First-principles data

1. rhombohedral RbNa2As (R-3m): SevenNet-0 (machine-learned potential) (remark: doubtful: it relaxed to a cell whose proportions differ from the given one's by over 8%; without LO-TO splitting) highest Γ-point phonon frequency 184 1/cm
2. tetragonal AgGaGe5 (P4/mmm): DFT-LDA computed bandgap 0.00 eV
3. orthorhombic Mn2SnS4 (Cmmm): DFT-LDA magnetic moment per atom 0.00 μB/atom
4. Zn2STe (P3m1), +3% uniaxial strain along [11-20]: HSE06 hybrid DFT lowest Γ-point phonon frequency excluding acoustic modes (imaginary reported as negative) 36.69 1/cm
5. tetragonal AgLa2Y (P4mm): MACE-MPA-0 (machine-learned potential) lowest Γ-point phonon frequency excluding acoustic modes (imaginary reported as negative) 51.86 1/cm
6. tetragonal ScAlN2 (P4/nmm), at p = 1.5 GPa: PET-OMAD-S (machine-learned potential) (remark: without LO-TO splitting) highest Γ-point phonon frequency 770 1/cm
7. cubic Mn3Pd (Pm-3m): PET-OMat-S (machine-learned potential) average volume per atom 13.1 Å^3/atom
8. hexagonal Ti6Se5O (P-62m): LAK (remark: doubtful: it includes the strain energy of another functional's geometry) E_f -1.17 eV/atom
9. rhombohedral Ba2SrB2O6 (R-3m): r2SCAN meta-GGA (remark: doubtful) κph(300 K) perpendicular to the c axis 1.512 W/mK
10. rhombohedral SnGe4Se4Te (R3m), +1.5% (0001) biaxial strain, out-of-plane dimension fixed: r2SCAN meta-GGA lowest Γ-point phonon frequency excluding acoustic modes (imaginary reported as negative) 30.45 1/cm
11. monoclinic ZnPt2Si2 (C2/m): r2SCAN meta-GGA density of states N(E) averaged over approximately EF ± 0.4 eV 0.250 states/eV per atom
12. monoclinic Sn2PbGeSe2Te2 (Pm), (001) biaxial strain, ε = +0.8%: DFT-LDA average volume per atom 27.5 Å^3/atom